La₂Ir₃ZnSn₄ [P-4m2, #115] / r2SCAN meta-GGA / ρλ figure of merit along the worst transport axis: 45.5 ×10⁻¹⁶ Ω m²
Sc₈CTe₃Se₃ [R-3m, #166] / r2SCAN meta-GGA / ρλ figure of merit along the worst transport axis: 47.7 ×10⁻¹⁶ Ω m²
La₂GaSi₃ [Pmm2, #25] / r2SCAN meta-GGA / ρλ figure of merit along the worst transport axis: 22.6 ×10⁻¹⁶ Ω m²
NpPd₂Ge₂ [I4/mmm, #139] / r2SCAN meta-GGA / ρλ figure of merit along the worst transport axis: 18.9 ×10⁻¹⁶ Ω m²
Rh₃In₄ [R-3m, #166] / r2SCAN meta-GGA / ρλ figure of merit along the worst transport axis: 21.9 ×10⁻¹⁶ Ω m²
UNi2SiC [Cmcm] / r2SCAN meta-GGA / ρλ figure of merit along the worst transport axis: 33.6 ×10⁻¹⁶ Ω m²
Zr₂V₄Sn₃C₃ [C2/c, #15] / r2SCAN meta-GGA / ρλ figure of merit along the worst transport axis: 80.2 ×10⁻¹⁶ Ω m²
Ta3W [P2/m] / r2SCAN meta-GGA / ρλ figure of merit along the worst transport axis: 7.05 ×10⁻¹⁶ Ω m²